[PET-MAD (a learned potential)] one carbon atom migrating via the Si⁰–Si⁺¹–O pathway (entry 76, with a 2.44 Å Si–Si bond and a 151° Si–O–Si angle) at the model A interface between (111) silicon and SiO2 at a strain of -6.0%: E_final − E_initial for the jump = 2.68 eV, activation barrier E_a for the diffusion jump = 2.86 eV
[PET-MAD (a learned potential)] O hopping along O-Si⁴⁺-CH2(for O) at a Si(001)/SiO2 interface, model B (around 9: Si-O-Si 137° and 151°): E_final − E_initial for the jump = -3.71 eV, activation barrier E_a for the diffusion jump = 0.712 eV
[PET-MAD (a learned potential)] Sb diffusion along Si⁴⁺–O–Si⁴⁺ in a-SiO2 (model A, crossing 1, ∠Si–O–Si = 119°): E_final − E_initial for the jump = -0.161 eV, activation barrier E_a for the diffusion jump = 0.246 eV
[HSE06 (VASP, on relaxed structures, test path: True)] oxygen migration along O–Si⁴⁺–O in amorphous SiO2 under +5.0% strain (model G, site 62, Si–O–Si angles of 130° and 134°): E_final − E_initial for the jump = -0.559 eV, activation barrier E_a for the diffusion jump = 1.78 eV
[HSE06 (VASP, on relaxed structures)] Si⁰–Si²⁺–O pathway for silicon migration in model D of the Si(110)–SiO2 interface (case 25: r_Si–Si = 2.35 Å, θ_Si–O–Si = 134°): E_final − E_initial for the jump = 0.953 eV, activation barrier E_a for the diffusion jump = 1.23 eV
[PET-MAD (a learned potential)] P diffusion along the Si⁰–Si³⁺–CH2 pathway (CH2 in place of O) at the Si(110)/SiO2 interface (model A, entry 19, Si–Si bond length 2.37 Å, Si–O–Si bond angle 139°) under +5.7% strain: E_final − E_initial for the jump = 0.893 eV, activation barrier E_a for the diffusion jump = 1.66 eV
[PET-MAD (a learned potential)] Ge hopping along Si⁴⁺-O-Si⁴⁺ in amorphous SiO2, model G (across 29: Si-O-Si 133°) at +4.0% strain: E_final − E_initial for the jump = 0.112 eV, activation barrier E_a for the diffusion jump = 0.823 eV
[r2SCAN (VASP, on a learned potential's structure)] N atom moving along O-Si⁴⁺-O around site no. 19 (Si-O-Si bridges of 139° and 147°) at the interface between Si(110) and SiO2 in structural model A under a strain of -1.2%: E_final − E_initial for the jump = -0.195 eV, activation barrier E_a for the diffusion jump = 1.78 eV
[PET-MAD (a learned potential)] P hopping along Si⁰-C(for Si²⁺)-O at a Si(001)/SiO2 interface, model B (entry 20: Si-Si 2.36 Å, Si-O-Si 142°): E_final − E_initial for the jump = -1.15 eV, activation barrier E_a for the diffusion jump = 0.838 eV
[r2SCAN (CP2K, relaxed)] Pt diffusing along the O-Si⁴⁺-O linkage at the (110)-oriented Si/SiO2 boundary strained by -0.1% (structure G, around site 18, 137° and 153° Si-O-Si bridges): E_final − E_initial for the jump = 1.45 eV, activation barrier E_a for the diffusion jump = 2.76 eV
[PET-MAD (a learned potential)] Li hopping along Si⁰-Si²⁺-O at a Si(001)/SiO2 interface, model A (entry 10: Si-Si 2.37 Å, Si-O-Si 138°) at +6.0% strain: E_final − E_initial for the jump = -0.645 eV, activation barrier E_a for the diffusion jump = 0.121 eV
[HSE06 (VASP, on relaxed structures)] S migration along O–Si⁴⁺–S (path ending at S substituting for O) in amorphous SiO2 (model A, site 144, Si–O–Si angles 174° and 131°): E_final − E_initial for the jump = -2.36 eV, activation barrier E_a for the diffusion jump = 0.111 eV
[PET-MAD (a learned potential)] Ga jump along O-Sc-O, with Sc replacing Si⁴⁺, at a -2.5%-strained Si(110)/SiO2 interface (model C, around site 1, ∠Si-O-Si = 123° and 144°): E_final − E_initial for the jump = 0.196 eV, activation barrier E_a for the diffusion jump = 0.361 eV
[PET-MAD (a learned potential)] F diffusion hop via Si⁰–Si³⁺–O at the SiO2/Si(111) interface (q = -1, model A, entry 45, d(Si–Si) = 2.36 Å, ∠Si–O–Si = 141°): E_final − E_initial for the jump = -0.195 eV, activation barrier E_a for the diffusion jump = 1.48 eV
[HSE06] B hopping along Si¹⁺-Si¹⁺-CH2(for O) at a Si(110)/SiO2 interface, model A (entry 30: Si-Si 2.36 Å, Si-O-Si 143°) at -1.2% strain: E_final − E_initial for the jump = 0.0662 eV, activation barrier E_a for the diffusion jump = 0.92 eV
[PET-MAD (a learned potential)] P hopping along Si²⁺-O-Ge(for Si²⁺) at a Si(001)/SiO2 interface, model B (across 7: Si-O-Si 137°): E_final − E_initial for the jump = -0.669 eV, activation barrier E_a for the diffusion jump = 0.119 eV